Computed values

At the PBEsol level, cubic sodium selenide (Na2Se) (Pn-3m, no. 224) (with the lattice vectors of Ag2Se) shows a mh* (harmonic average over directions) of 0.736 m_e, a C11 of 29.63 GPa, a C12 of 52.01 GPa and a C44 of -12.71 GPa.

According to rVV10, monoclinic C5H11NO2 (P2_1/c, no. 14) (under an applied pressure of 4 GPa) (remark: doubtful) has a mh* (harmonic average over directions) of 3.237 m_e.

At the HSE06 level, SbNi2GaO6 (R3) (remark: doubtful) shows a mh* (harmonic average over directions) of 3.284 m_e.

According to r²SCAN+D3(BJ), triclinic Cu2ZnCdGa2S6 (P1, no. 1) has a mh* (harmonic average over directions) of 0.493 m_e.

According to mBJ, monoclinic Rb3KCu2P2 (Pm, no. 6) (remark: doubtful) has a mh* (harmonic average over directions) of 2.820 m_e.

According to r2SCAN, rhombohedral Zn4SSe2Te (R3m, no. 160) has a mh* (harmonic average over directions) of 0.301 m_e.

According to PBEsol, orthorhombic vanadia (V2O5) (Pbam, no. 55) (strained +4.5% in shear between [010] and [001]) (remark: doubtful: it relaxed to a cell whose proportions differ from the given one's by over 8%) has a mh* (harmonic average over directions) of 2.681 m_e, a strain energy of 2.647 meV per atom and a shear stress component of 1.351 GPa.

At the WC level, hexagonal Li6AsSb (P-6m2, no. 187) shows a mh* (harmonic average over directions) of 0.395 m_e, a modulus of rigidity (Hill average) of 27.48 GPa, a Young's modulus (Voigt–Reuss–Hill average) of 64.04 GPa, a C11 of 80.24 GPa and a C12 of 17.07 GPa.

At the SOGGA level, RbZn2Br5 (C2) (on the lattice of RbZn2I5) (remark: doubtful) shows a mh* (harmonic average over directions) of 2.193 m_e.

According to TM, trigonal Al5InP2As4 (P3m1, no. 156) (uniaxial [1-100] strain of -1%) has a mh* (harmonic average over directions) of 0.314 m_e and an axial stress under uniaxial loading (tensile positive) of -1.049 GPa.

According to SCAN, PbSbAsO6 (P312) has a mh* (harmonic average over directions) of 0.634 m_e.

At the HSE06+D3(BJ) level, C16H6Cl2N4 (P21/c) (remark: doubtful) shows a mh* (harmonic average over directions) of 3.896 m_e.

According to r²SCAN+D3(BJ), triclinic C4H20B4Cl2N2O6 (P-1, no. 2) (uniaxial [010] strain of +1.6%) (remark: doubtful) has a mh* (harmonic average over directions) of 6.797 m_e.

According to PBEsol, Al2TiO5 (Pnnm) (at 10 GPa) (remark: doubtful) has a mh* (harmonic average over directions) of 3.129 m_e.

According to r2SCAN, monoclinic Sr2PbB3P3O15 (C2, no. 5) (uniaxial [100] strain of +3%, laterally clamped) (remark: doubtful) has a mh* (harmonic average over directions) of 1.663 m_e.

According to r²SCAN+rVV10, Mg6GeO8 (Fm-3m) (+1.6% biaxial strain in the (001) plane) (remark: doubtful) has a mh* (harmonic average over directions) of 1.302 m_e.

At the r2SCAN level, orthorhombic HMnOI (Pmc2_1, no. 26) (-3% biaxial strain in (010), no Poisson relaxation) shows a mh* (harmonic average over directions) of 0.499 m_e, a maximum site-projected spin moment of 4.503 Bohr magnetons and an avg. in-plane stress (+ = tension) of -3.372 GPa.

According to rVV10, triclinic C18H10Cl2 (P-1, no. 2) (under an applied pressure of 2 GPa) (remark: doubtful: the cell isn't fully relaxed) has a mh* (harmonic average over directions) of 2.374 m_e.

At the rev-vdW-DF2 level, hexagonal niobium pentachloride (NbCl5) (P6_3/mmc, no. 194) (remark: doubtful) shows a mh* (harmonic average over directions) of 4.546 m_e.

At the PBEsol level, triclinic Cu3AgHf2S4Se2 (P1, no. 1) shows a mh* (harmonic average over directions) of 0.693 m_e.

According to GLLB-SC, chalcopyrite silver gallium diselenide (I-42d, no. 122) has a mh* (harmonic average over directions) of 0.237 m_e.

At the SCAN+rVV10 level, BaGa2GeO6 (R-3) (remark: doubtful) shows a mh* (harmonic average over directions) of 1.828 m_e.

According to LDA, orthorhombic SbNO (I2_12_12_1, no. 24) (uniaxial [001] strain of -1.5%) has a mh* (harmonic average over directions) of 1.978 m_e, a strain energy of 0.140 meV per atom and an axial stress under uniaxial loading (tensile positive) of -0.157 GPa.

At the rVV10 level, C5FeS5 (C2/c) (at 6 GPa) shows a mh* (harmonic average over directions) of 1.199 m_e.